{"compound": "Ir(EtCp)(chd) adsorbed on Ir(111)", "system": "chd: 1,3-cyclohexadiene", "method": "rev-vdW-DF2", "nearest-neighbour C_ads–Ir_surf distance [Å]": 2.12, "longest C–C bond in the adsorbed species [Å]": 1.54, "largest Ir-C bond length inside the adsorbate [Å]": 2.43, "d_Ir–H of the adsorbed species [Å]": 1.84, "d_C–H of the adsorbed species [Å]": 1.25}